Computed values

Crystal, Space group, System, Theory, Computed energy gap [eV], experimental value
ordered Hf₀.₅Zr₀.₅As₂, Pmn2₁, "(100)-oriented surface, 5.5 Å thick", LDA, 0.0, -
Ga₂Al₄P₃Sb₃, Pm, -, HSE06, 1.1, -
Sb, -, "film, in (0001) orientation,, with a thickness of about 15 Å", LDA, 0.0, -
AlN, -, "film, in (001) orientation,, with a thickness of about 8 Å", rSCAN, 3.8, -
ordered Sn₀.₅Ge₀.₅O₂, Cmmm, -, HSE06, 2.4, -
ScAu₂, I4/mmm, "(001)-oriented surface, 4.4 Å thick", r2SCAN, 0.0, -
wurtzite ZnS, P6₃mc, -, GLLB-SC, 3.8, "band gap = 3.91 eV (2H, 2 K, gap at Gamma)"
ordered Hf₀.₅Ti₀.₅O₂, C2/m, "(100)-oriented surface, 12.1 Å thick", HSE06, 4.7, "Hf0.5Ti0.5O2 (orthorhombic, Pbcn): optical gap = 3.42 eV (nanostructure, nanocrystalline sputtered film, allowed indirect transition, optical transmission)"
Ca₃P₂O₈, R3̄m, -, HSEsol, 7.4, -
Mo3Se4, R-3m, -, optB88-vdW, 0.0, "Mo3Se4 (Chevrel phase, R-3): band gap = 0 eV (a metal, no gap)"
t-HfO₂, -, "(100)-oriented surface, 3.5 Å thick", HSE06@PBE, 5.6, "bulk HfO2 (monoclinic, P21/c): band gap = 5.7 eV"
Ti₂HfCN₂, Immm, "(010)-oriented surface, 8.8 Å thick", r²SCAN+rVV10, 0.0, -
Nb₂S₅, Pmmn, -, r²SCAN+rVV10, 0.9, -
GeSn₂N₄, I4̄2d, -, HSE06@PBE, 1.7, -
Zr₂PtNiSn₂, R3m, "(112̄0)-oriented surface, 4.4 Å thick", PBE, 0.3, -
Al₃P₂As, P3m1, "(112̄0)-oriented surface, 9.9 Å thick", HSE06, 1.6, -